DFT results

Calculations on Mg2V4O9 in C2/c with r²SCAN yield a formation energy of -2.7 eV/atom.
With r2SCAN+U, we obtain for orthorhombic Fe10OF19 in #38 a bulk modulus of 113 GPa.